Simulation summary

PBEsol+SOC predicts that PtPd2Au (P4/mmm, no. 123) (constrained to the PtPd2Cu lattice) has a near-Fermi-level density of states (DOS, window half-width ≈ 0.2 eV) of 1.084 states/eV per atom and an average vF of 3.491 10⁵ m/s.

DFT-LDA predicts that YNbP2 (R-3m, no. 166) (constrained to the YHfP2 lattice) has a near-Fermi-level density of states (DOS, window half-width ≈ 0.2 eV) of 0.397 states/eV per atom and an average vF of 4.238 10⁵ m/s.

optB88-vdW gives HfNb2Mo (P4/mmm) (+1.5% shear strain between [001] and [100]) a near-Fermi-level density of states (DOS, window half-width ≈ 0.2 eV) of 1.215 states/eV per atom, an average vF of 4.254 10⁵ m/s, an energy relative to the unstrained structure of 0.567 meV/atom and a τ_shear of 0.593 GPa.

vdW-DF3-opt1 predicts that ZrNi2Sn (P63/mmc) has a near-Fermi-level density of states (DOS, window half-width ≈ 0.2 eV) of 0.697 states/eV per atom.

r²SCAN predicts that Zr3CuZn2 (P4/mmm, no. 123) has a near-Fermi-level density of states (DOS, window half-width ≈ 0.2 eV) of 0.844 states/eV per atom, a G_VRH of 31.07 GPa, a VRH-averaged elastic modulus E of 85.58 GPa, an elastic stiffness coefficient c11 of 137.7 GPa, an elastic stiffness coefficient c12 of 101.4 GPa and an elastic stiffness coefficient c13 of 108.3 GPa.

LDA (VWN) predicts that Nb2Mo3 (R-3m, no. 166) has a near-Fermi-level density of states (DOS, window half-width ≈ 0.2 eV) of 0.574 states/eV per atom.

optPBE-vdW predicts that BaGaSi (Pmmm, no. 47) has a near-Fermi-level density of states (DOS, window half-width ≈ 0.2 eV) of 0.492 states/eV per atom.

MS1 gives Ti2InGa (P4/mmm, no. 123) a near-Fermi-level density of states (DOS, window half-width ≈ 0.2 eV) of 0.617 states/eV per atom and an average vF of 3.776 10⁵ m/s.

r²SCAN predicts that Cu2PbSe2Te (Imm2) has a near-Fermi-level density of states (DOS, window half-width ≈ 0.2 eV) of 0.589 states/eV per atom.

r²SCAN gives Ta2VSi2Ge (Cmmm, no. 65) a near-Fermi-level density of states (DOS, window half-width ≈ 0.2 eV) of 0.495 states/eV per atom.

TM gives NbZn2 (Immm) (on the lattice of NbPd2) (remark: doubtful: the cell isn't fully relaxed) a near-Fermi-level density of states (DOS, window half-width ≈ 0.2 eV) of 0.992 states/eV per atom and an average vF of 2.970 10⁵ m/s.

r2SCAN+SOC gives La2GaAl2Ge (P-6m2, no. 187) ((0001) in-plane biaxial strain of -0.5%) a near-Fermi-level density of states (DOS, window half-width ≈ 0.2 eV) of 0.401 states/eV per atom.

GGA-PBEsol gives Li3ScBi2 (P-3m1, no. 164) a near-Fermi-level density of states (DOS, window half-width ≈ 0.2 eV) of 0.170 states/eV per atom, a G_VRH of 29.34 GPa, a VRH-averaged elastic modulus E of 71.65 GPa, an elastic stiffness coefficient c11 of 89.09 GPa, an elastic stiffness coefficient c12 of 19.68 GPa and an elastic stiffness coefficient c13 of 24.72 GPa.

GGA-PBEsol predicts that MoNi3 (Pmmm) has a near-Fermi-level density of states (DOS, window half-width ≈ 0.2 eV) of 1.046 states/eV per atom, an average vF of 2.896 10⁵ m/s, a G_VRH of 99.58 GPa, a VRH-averaged elastic modulus E of 263.6 GPa, a free-carrier plasma energy averaged over all directions of 5.295 eV and an orientationally averaged ρλ figure of merit of 7.160 10⁻¹⁶ Ω m².

HSE gives Ga3Al2N4Sb (R3m) (remark: doubtful) a near-Fermi-level density of states (DOS, window half-width ≈ 0.2 eV) of 0.089 states/eV per atom.

r²SCAN predicts that WRh (P4/mmm, no. 123) has a near-Fermi-level density of states (DOS, window half-width ≈ 0.2 eV) of 0.442 states/eV per atom, an average vF of 7.917 10⁵ m/s, a free-carrier plasma energy averaged over all directions of 7.237 eV, an in-plane Drude plasma frequency of 7.447 eV, an intraband plasma energy for polarisation parallel to the c axis of 6.800 eV and an orientationally averaged ρλ figure of merit of 7.830 10⁻¹⁶ Ω m².

GGA-PBEsol predicts that ZrRuAl (Cmcm) has a near-Fermi-level density of states (DOS, window half-width ≈ 0.2 eV) of 0.576 states/eV per atom, a G_VRH of 69.87 GPa, a VRH-averaged elastic modulus E of 183.7 GPa, a free-carrier plasma energy averaged over all directions of 4.742 eV, an orientationally averaged ρλ figure of merit of 11.60 10⁻¹⁶ Ω m² and a Poisson's ratio νH in the Hill approximation of 0.315.

r2SCAN-L predicts that hexagonal Mn3Ge (P63/mmc, no. 194) ((0001) in-plane biaxial strain of +2.4%, no out-of-plane cell relaxation) has a near-Fermi-level density of states (DOS, window half-width ≈ 0.2 eV) of 0.696 states/eV per atom, an electron spin polarization in an energy window around EF of -7.11 % and a highest spin moment of any atom of 3.328 μ_B. Experiment gives unstrained Mn3Ge (hexagonal, P63/mmc) an ordered moment of 2 μB (for Mn, neutron diffraction).

LDA+SOC predicts that Ta2TiSiC4 (P3m1, no. 156) has a near-Fermi-level density of states (DOS, window half-width ≈ 0.2 eV) of 0.434 states/eV per atom.

GGA-PBEsol gives SrCuPtSn2 (I-4m2, no. 119) (constrained to the SrCuPtGe2 lattice) a near-Fermi-level density of states (DOS, window half-width ≈ 0.2 eV) of 0.438 states/eV per atom, a free-carrier plasma energy averaged over all directions of 5.814 eV, an in-plane Drude plasma frequency of 5.561 eV, an intraband plasma energy for polarisation parallel to the c axis of 6.290 eV, an orientationally averaged ρλ figure of merit of 11.75 10⁻¹⁶ Ω m² and a product of resistivity and electron mean free path in the ab plane of 12.24 10⁻¹⁶ Ω m².

HSE gives HfPt2Au (I4/mmm, no. 139) a near-Fermi-level density of states (DOS, window half-width ≈ 0.2 eV) of 0.234 states/eV per atom, an average vF of 8.298 10⁵ m/s, a G_VRH of 94.07 GPa, a VRH-averaged elastic modulus E of 247.0 GPa, an elastic stiffness coefficient c11 of 295.3 GPa and an elastic stiffness coefficient c12 of 180.8 GPa.

r²SCAN predicts that ZrV2C2 (Immm, no. 71) (constrained to the ZrTa2C2 lattice) has a near-Fermi-level density of states (DOS, window half-width ≈ 0.2 eV) of 0.444 states/eV per atom, a free-carrier plasma energy averaged over all directions of 3.258 eV and an orientationally averaged ρλ figure of merit of 18.11 10⁻¹⁶ Ω m².

revTPSS gives CaAg2Ge2 (I4/mmm, no. 139) a near-Fermi-level density of states (DOS, window half-width ≈ 0.2 eV) of 0.295 states/eV per atom.

WC predicts that Ta2Nb2GeSi (P4mm, no. 99) has a near-Fermi-level density of states (DOS, window half-width ≈ 0.2 eV) of 0.508 states/eV per atom.

GGA-PBEsol gives LaAs2 (P21/m) (remark: doubtful) a near-Fermi-level density of states (DOS, window half-width ≈ 0.2 eV) of 0.433 states/eV per atom.

HSE gives Ba2AuIn3 (Cm, no. 8) (pressure: 8 GPa) a near-Fermi-level density of states (DOS, window half-width ≈ 0.2 eV) of 0.582 states/eV per atom.

r²SCAN gives IrNiCu (P3m1, no. 156) a near-Fermi-level density of states (DOS, window half-width ≈ 0.2 eV) of 0.808 states/eV per atom, an average vF of 3.781 10⁵ m/s, an electron spin polarization in an energy window around EF of -12.00 % and a highest spin moment of any atom of 0.783 μ_B.

DFT-LDA predicts that Pd2P (Fm-3m, no. 225) has a near-Fermi-level density of states (DOS, window half-width ≈ 0.2 eV) of 0.672 states/eV per atom, an average vF of 5.724 10⁵ m/s, a G_VRH of 36.99 GPa, a VRH-averaged elastic modulus E of 104.3 GPa, an elastic stiffness coefficient c11 of 228.8 GPa and an elastic stiffness coefficient c12 of 176.4 GPa.

AM05 gives VCoGe (P63/mmc, no. 194) ((0001) in-plane biaxial strain of -0.8%) (remark: doubtful: the average over energy may be far from the value at the Fermi level itself, and can even change the other way) a near-Fermi-level density of states (DOS, window half-width ≈ 0.2 eV) of 1.048 states/eV per atom.

HISS gives Ti2CuIn (P4/mmm, no. 123) a near-Fermi-level density of states (DOS, window half-width ≈ 0.2 eV) of 0.412 states/eV per atom and an electron spin polarization in an energy window around EF of 19.89 %.

DFT-LDA predicts that Cu2Ge (Fm-3m, no. 225) has a near-Fermi-level density of states (DOS, window half-width ≈ 0.2 eV) of 0.365 states/eV per atom and an average vF of 10.72 10⁵ m/s.

revTPSS gives B1 indium monophosphide (uniaxial ε_[111] = -2.25%, ε⊥ = 0) a near-Fermi-level density of states (DOS, window half-width ≈ 0.2 eV) of 0.506 states/eV per atom, an average vF of 7.229 10⁵ m/s, an energy relative to the unstrained structure of 4.832 meV/atom and a stress along the uniaxial loading direction (positive for tension) of -2.886 GPa.